Simulation summary

## AgTe₇ (No. 5), (1 1 0) slab
r²SCAN+rVV10 results
specific surface energy: 0.27 J m-2

## MgSi₂H₂Br₂ (No. 166), (011̄8) slab
r²SCAN+rVV10 results
specific surface energy: 0.55 J m-2

## iron thiogermanate (No. 111), (3 1 1) slab
DFT (r2SCAN) results
specific surface energy: 0.56 J m-2

## GaCr₄ (No. 166), (011̄5) slab
DFT (r2SCAN) results
specific surface energy: 2.15 J m-2

## PtBe4Al (P63mc), (10-11) surface
DFT (r2SCAN) results
specific surface energy: 1.55 J m-2

## LiMoOBrF4 (P1), (01-1) surface
r²SCAN+rVV10 results
specific surface energy: 0.25 J m-2

## InAgSiSe₄ (No. 82), (1 1 0) slab
r²SCAN+rVV10 results
specific surface energy: 0.78 J m-2

## Al₄ZnNi (No. 125), (0 0 1) slab, no spin
DFT (r2SCAN) results
specific surface energy: 1.25 J m-2

## yttrium titanium tantalum oxide (No. 149), (21̄1̄2) slab
DFT (r2SCAN) results
specific surface energy: 1.10 J m-2

## Ta₄C₃S₂ (No. 160), (0001) slab
DFT (r2SCAN) results
specific surface energy: 0.05 J m-2

## InAl4Bi2Sb3 (R3m), (0001) surface
r²SCAN+rVV10 results
remark: may be polar
specific surface energy: 0.81 J m-2

## C40 TaSi2 (P6422), (11-21) surface
DFT (r2SCAN) results
specific surface energy: 2.10 J m-2

## Al₃FeO₆ (No. 146), (011̄5) slab
r²SCAN+U results
specific surface energy: 1.94 J m-2

## Cu2In2Te3S (C2), (11-1) surface
r²SCAN+rVV10 results
specific surface energy: 0.49 J m-2

## Hf6Sn2O (Fm-3m), (110) surface
DFT (r2SCAN) results
specific surface energy: 1.49 J m-2

## ThBa₂Te₄ (No. 55), (2 0 1) slab
r²SCAN+rVV10 results
specific surface energy: 0.45 J m-2